DFT results

Formula & Symmetry & Case & Theory & Remark & Result & lab value \\
\hline
HfZrO$_{4}$ (hafnium zirconate) & No. 7 & - & r2SCAN+D3(BJ)-ATM & - & mean high-frequency relative permittivity 4.871; direction-averaged n(0) 2.207 & - \\
RbAuSeSO8 & P1 & - & PBEsol & - & mean high-frequency relative permittivity 3.244; direction-averaged n(0) 1.801 & - \\
Li$_{3}$LuSc$_{2}$Te$_{6}$ & No. 162 & - & PBEsol & doubtful & mean high-frequency relative permittivity 11.61; direction-averaged n(0) 3.407 & - \\
BaSrZr$_{2}$O$_{6}$ & No. 121 & - & r2SCAN & - & mean high-frequency relative permittivity 4.372; direction-averaged n(0) 2.091; birefringence (n$_{e}$ − n$_{o}$) 0.021 & - \\
tetragonal AGS & - & - & r2SCAN & - & mean high-frequency relative permittivity 6.242; direction-averaged n(0) 2.498 & electronic permittivity 5.7 (chalcopyrite), refractive index 2.32 (chalcopyrite) \\
Mg$_{2}$CdZnSe$_{4}$ & No. 121 & - & r2SCAN & - & mean high-frequency relative permittivity 5.218; direction-averaged n(0) 2.284; birefringence (n$_{e}$ − n$_{o}$) -0.035 & - \\
Ga$_{3}$AlPAs$_{3}$ & No. 25 & biaxial ε$_{∥}$ = +1%, (001) plane & PBEsol & doubtful & mean high-frequency relative permittivity 12.03; direction-averaged n(0) 3.468 & - \\
BaGeS2 & Pm & - & PBEsol & doubtful & mean high-frequency relative permittivity 8.688; isotropic average of the lattice thermal conductivity tensor at 300 K 2.289 W/(m K); average κ$_{L}$ at 300 K (isotopically pure) 2.313 W/(m K); direction-averaged n(0) 2.947 & - \\